Crystal	Space group	Case	Method	Remark	Result	expt.
WNb	Fd-3m, No. 227	-3% uniaxial strain along [001], other dimensions held	DFT-PBEsol	without LO-TO splitting	highest optical phonon frequency at Γ 266 cm⁻¹	-
Ta2SiP	P4mm, No. 99	-	hybrid DFT (HSE06)	-	lowest Γ-point phonon frequency excluding acoustic modes (imaginary reported as negative) 79.66 cm⁻¹	-
ZnMnY2C	P4/mmm, No. 123	-	DFT-PBEsol	-	calculated E_gap 0.00 eV	-
In3PSb2	Pmm2, No. 25	-	DFT (r2SCAN)	-	formation energy from the elements -0.25 eV atom⁻¹	-
Cd3MgCa2Sb4	Cm, No. 8	-	DFT-PBEsol	-	direction-averaged hole mass mh (harmonic mean) 0.155 mₑ; shear modulus (VRH average) 23.00 GPa; Young's modulus (Voigt–Reuss–Hill average) 58.88 GPa; ω_max(Γ) of the simulation cell 235.8 cm⁻¹; excess enthalpy over a mechanical mixture of P-3m1 CaMg2Sb2 and P-3m1 CaCd2Sb2 -4.588 meV per atom; isotropic Poisson ratio (VRH) 0.280	-
Nb4Hf2CN5	P3m1, No. 156	-	DFT (r2SCAN)	-	volume 11.2 A^3/atom	-
wurtzite GaP	P63mc	+1.2% biaxial strain in the (10-10) plane	GFN1-xTB (tight binding)	-	E_strain 2.843 meV per atom; average in-plane stress (σxx + σyy)/2 (tensile > 0) 1.655 GPa	-
AlIn3SbAs3	Pm, No. 6	-	hybrid DFT (HSE06)	-	ω_max(Γ) of the simulation cell 346.1 cm⁻¹; excess enthalpy over a mechanical mixture of Pmm2 In3AlAs4 and Pmm2 In3AlSb4 16.22 meV per atom	-
HfAg2Cs2S4	C222, No. 21	-	MACE-MPA-0 (machine-learned potential)	-	Debye temperature from elastic constants 180.5 K	-
InPS4	I-4, No. 82	+1.5% uniaxial strain along [001]	PBEsol on HSE06 bands with spin–orbit coupling	-	isotropically averaged electron mobility μe at 300 K 59.01 cm²/Vs; longitudinal electron mobility (parallel to stress, 300 K) 49.33 cm²/Vs; average electron mobility perpendicular to the stress at 300 K 63.84 cm²/Vs; isotropically averaged hole mobility (T = 300 K) 19.40 cm²/Vs; μh along the stress axis at 300 K 22.69 cm²/Vs; 300 K mobility of holes averaged over directions perpendicular to the stress 17.76 cm²/Vs	-
Ti2ZrScAs2	I4mm, No. 107	on the lattice of ScZrTi2Sb2	WC	-	DOS within ~0.2 eV of EF 0.889 states/eV per atom	-
ZnNiBaH6	P-6m2, No. 187	-	DFT (LDA)	-	formation energy from the elements -0.38 eV atom⁻¹	-
Pd3Nb	Fmmm, No. 69	-	OFR2	-	DOS within ~0.4 eV of EF 0.499 states/eV per atom	-
NbLu3O7	Cmcm, No. 63	-	DFT-PBEsol	doubtful	effective mass of electrons 2.34 mₑ	-
WTaS4	P1, No. 1	-	r²SCAN+D3(BJ)	-	length of lattice vector a 3.251 Å; b 5.641 Å; c-axis lattice parameter 6.353 Å; calculated density 7.356 g/cm3; ⟨dNN⟩ 2.419 Å; mean separation ⟨d⟩ between tungsten and its 6 closest neighbors 2.418 Å	-
RuScBa2O6	Fm-3m, No. 225	-	HSEsol	not the ground state; without LO-TO splitting	highest optical phonon frequency at Γ 804 cm⁻¹	-
Ni4YSi	Cmmm, No. 65	-	DFT (r2SCAN)	-	lowest Γ-point phonon frequency excluding acoustic modes (imaginary reported as negative) 112.3 cm⁻¹	-
Ga2CaTe4	Cccm, No. 66	-	evGW0@PBEsol	-	calculated E_gap 1.15 eV	-
AuAsS2	P-1, No. 2	-	DFT (r2SCAN)	-	average ε∞ 8.424; direction-averaged n(0) 2.902	-
NbNaK2O8	I-42m, No. 121	-	DD-RSH-CAM	-	calculated E_gap 7.49 eV	-
BiCaO2Cl	Cmcm, No. 63	-	PET-MAD-S 1.6 (machine-learned potential)	without LO-TO splitting	highest optical phonon frequency at Γ 581 cm⁻¹	-
Cd4SnSe5	I-4, No. 82	+1% biaxial strain in the (001) plane	DFT (r2SCAN)	without LO-TO splitting	highest optical phonon frequency at Γ 178 cm⁻¹	-
cubic GaSb	-	at 4.5 GPa	B3PW91	-	calculated direct band gap 1.558 eV	GaSb (zinc blende, F-43m) at ambient pressure: band gap 0.73 eV (300 K, direct)
27R-SiC	-	-3% uniaxial strain along [1-100]	hybrid DFT (HSE06)	-	lowest Γ-point phonon frequency excluding acoustic modes (imaginary reported as negative) 100.8 cm⁻¹	-